First-principles data

We ran r²SCAN on MgHgGeS4 in I-4 and found that its D_calc is 4.31 g/cc, its energy relative to the most stable decomposition products is 46 meV/atom and its crystal binding energy relative to isolated atoms is 3.25 eV/atom.